Calculated properties

Fe3 H1 (P-4m2) by r2SCAN => net magnetization 1.97 μ_B/atom
Be1 C1 N2 (Cc) by r2SCAN => enthalpy of formation -0.39 eV/atom
Be2 Ni1 (I4/mmm) by r2SCAN => shear modulus G 125 GPa, E-modulus 301 GPa
ScIrS3 (C2/m) by r2SCAN+rVV10 => enthalpy of formation -1.31 eV/atom
Mo2 N4 Zn3 (P3m1) by r2SCAN => average volume per atom 11.0 Å3/atom
(11-20)-oriented Ag6 K1 La1 O12 Sb1 Sc3 surface (P312) by r2SCAN => surface energy γ 0.70 J/m²
Mg1 O8 V3 (P21/c) by r2SCAN+U (remark: the magnetic order is undecided) => net magnetization 0.08 μ_B/atom
O5 Pd3 Sn1 (P2/m) by r2SCAN+rVV10 => ρ 7.74 g/cm3, energy relative to the most stable decomposition products 107 meV atom⁻¹, E_coh 4.40 eV/atom, density of states at the Fermi energy 0.09 per eV per atom
Mn4 Nb2 Ti1 Zn1 (P4/mmm) by r2SCAN => maximum local magnetic moment 3.20 μB, saturation magnetic polarisation Js 0.00 T, absolute spin polarisation at the Fermi level 0.00 %
Co6 Mn1 Sc4 Si1 (P-3m1) by r2SCAN+rVV10 => average volume per atom 14.0 Å3/atom
FeAlGe2 (P42/mnm) by r2SCAN => net magnetization 0.46 μ_B/atom
Cu5 Se3 (Pmmn) by HSE06+D3 => ρ 7.05 g/cm3